DFT results

Q: What does PBE give for lead selenide (Fm-3m) (with the lattice vectors of PbS) (remark: without LO-TO splitting)?
A: The highest zone-center phonon is 76 cm-1.
Experiment gives unstrained PbSe (NaCl type, Fm-3m) a zone-centre TO phonon of 44 cm⁻¹ (77 K).

Task: estimate the rev-vdW-DF2 result for SiH (P-3m1) (remark: without LO-TO splitting).
Answer: highest zone-center phonon 2121 cm-1

Q: What does LDA give for TiAl2 (Fm-3m) (on the lattice of PtAl2) (remark: without LO-TO splitting)?
A: The highest zone-center phonon is 385 cm-1.

Task: estimate the LDA result for cubic Na3PSe4 (I-43m) (remark: without LO-TO splitting).
Answer: highest zone-center phonon 402 cm-1